First-principles data

[r2SCAN meta-GGA] rhombohedral MgVO₃ (space group R3̄): total magnetic moment per atom = 0.0 μB/atom
[r2SCAN meta-GGA] orthorhombic CsAgCl₂ (space group Cccm): r2SCAN-calculated ε_inf = 2.87
[r2SCAN meta-GGA] double perovskite Nd₂NiRuO₆: mass density = 7.54 g/cm3, energy above the lowest-energy combination of other phases = -16 meV/atom
[r²SCAN+rVV10] CsCuScSe3 (space group Cmcm): mean atomic volume = 26 Å³/atom
[r²SCAN+rVV10] monoclinic Sr₃Ga₂As₄ (space group C2/c): mass density = 4.86 g/cm3, energy above the lowest-energy combination of other phases = -7 meV/atom, E_coh per atom = 3.74 eV/atom [measured: density 4.847 g/cm³ (single crystal, 200 K, calculated from X-ray cell)]
[r²SCAN+U] trigonal CsFeSiO₄ (space group P31c): heat of formation = -2.4 eV/atom
[HSE06 hybrid DFT] orthorhombic NaAu₃O₂ (space group Ibam): total magnetic moment per atom = 0.0 μB/atom
[r²SCAN+rVV10] trigonal BeRe₂O₈ (space group P3̄m1): total magnetic moment per atom = 0.0 μB/atom
[DFT (PBE)] rhombohedral Cr₂Se₃: total magnetic moment per atom = 0.0 μB/atom
[the free ion's multiplets] NaCl-type ErBi: free-ion μ_eff of the f ion at 300 K = 9.6 μB
[r2SCAN meta-GGA] cubic SrPd₃H (space group Pm3̄m): total magnetic moment per atom = 0.0 μB/atom
[HSE06 hybrid DFT] GaSi2Se (space group P-3m1): calculated band gap Eg = 1.5 eV
[r2SCAN meta-GGA] cubic AlF₃: mass density = 3.00 g/cm3, E_coh per atom = 5.42 eV/atom [measured: AlF3 (R-3c): density 3.07 g/cm³ (288 to 298 K), cohesive energy 5.35 eV per atom (heats of formation)]
[r²SCAN+U] orthorhombic Fe₄O₅ (space group Cmcm) (remark: the magnetic order is undecided): maximum local moment m_max = 3.89 μB, μ0M = 0.00 T
[r²SCAN+U] rhombohedral La₂FeScO₆ (space group R3̄): calculated band gap Eg = 2.9 eV
[derived from G0W0 with the Bethe-Salpeter equation (from r²SCAN)] Ba4Se3Cl2 (space group R-3m): calculated absolute deviation of the optical gap from 3.9 eV = 0.25 eV
[r2SCAN meta-GGA] Ba3BiGaO3 (space group P63/m): total magnetic moment per atom = 0.0 μB/atom
[r²SCAN+rVV10] rhombohedral HgHfS₂ (space group R3̄m): total magnetic moment per atom = 0.0 μB/atom
[r2SCAN meta-GGA] FeIrO3 (space group R3c): mass density = 9.35 g/cm3, energy above the lowest-energy combination of other phases = 145 meV/atom, E_coh per atom = 5.19 eV/atom
[r2SCAN meta-GGA] cubic LiCa₂Pt (space group Fm3̄m): calculated band gap Eg = 0.0 eV
[r2SCAN meta-GGA] hexagonal UPtAs (space group P6₃mc): mass density = 13.34 g/cm3, energy above the lowest-energy combination of other phases = -8 meV/atom, E_coh per atom = 5.67 eV/atom, density of states at the Fermi level = 0.49 per eV per atom
[r2SCAN meta-GGA] tetragonal LuPd₂Si₂ (space group I4/mmm): mass density = 8.93 g/cm3, energy above the lowest-energy combination of other phases = -53 meV/atom, E_coh per atom = 5.28 eV/atom, density of states at the Fermi level = 0.42 per eV per atom
[r2SCAN meta-GGA] orthorhombic CrH₂ (space group Pnma): mass density = 4.36 g/cm3, energy above the lowest-energy combination of other phases = 62 meV/atom, E_coh per atom = 2.66 eV/atom, density of states at the Fermi level = 0.15 per eV per atom
[r2SCAN meta-GGA] Rb2AgF (space group R-3m): heat of formation = -1.3 eV/atom